DFT results

PET-OMAD-S (machine-learned potential) gives TlGaS2 (I4/mcm) a formation energy of -0.57 eV/atom.